DFT results

| crystal | space group | case | theory | result |
|---|---|---|---|---|
| trigonal Cd₂I₆Mn | P3̄1m, #162 | - | DFT-LDA | maximum local spin moment 4.275 μB |
| WMo2Pt | Ama2 | on the lattice of TiMo2Pt | optB88-vdW | D(E) averaged from about 0.2 eV below to about 0.2 eV above EF 0.912 states/eV per atom |